First-principles data

* InPdSn (P3m1): WC average DOS within approximately ±0.4 eV of the Fermi level 0.409 states/eV per atom
* AlN4Ti3 (P-43m), neutral Ti on the Al site (Ti_Al), 32-atom host supercell: DFT (LDA) average DOS within approximately ±0.4 eV of the Fermi level 0.499 states/eV per atom